Computed values

We ran DFT (r2SCAN) on oxygen at an interstitial site in MgAgAs-type PtTiGe and found that its binding energy of a single interstitial O atom is 0.63 eV, its effective volume of one added oxygen atom is 10.4 Å3 and its change in total magnetization of the cell upon insertion of one O atom is 0.00 μ_B.

We ran DFT (r2SCAN) on oxygen at an interstitial site in tetragonal NbSb (P4/n) and found that its binding energy of a single interstitial O atom is 2.49 eV, its effective volume of one added oxygen atom is 10.4 Å3 and its change in total magnetization of the cell upon insertion of one O atom is 0.00 μ_B.